DFT results

| Crystal | Symmetry | Theory | Inverse screening radius [Å⁻¹] |
|---|---|---|---|
| CaMg₂Se₃ | P3̄m1 | a fit to the RPA's screening (on r²SCAN's bands) | 1.23 |
| TaBO4 | I41/a | a fit to the RPA's screening (on r²SCAN's bands) | 1.56 |
| rubidium beryllium fluoroborate | R32 | a fit to the RPA's screening (on r²SCAN's bands) | 1.43 |
| α-LiSiON | - | a fit to the RPA's screening (on r²SCAN's bands) | 1.40 |
| Li₂LaInSe₄ | I4̄2m | a fit to the RPA's screening (on r²SCAN's bands) | 1.20 |
| LiAg₂SbS₄ | Pmn2₁ | a fit to the RPA's screening (on r²SCAN's bands) | 1.22 |
| InAlN₂ | I4̄2d | a fit to the RPA's screening (on r²SCAN's bands) | 1.37 |
| CaY₂Te₄ | R3̄m | a fit to the RPA's screening (on r²SCAN's bands) | 1.18 |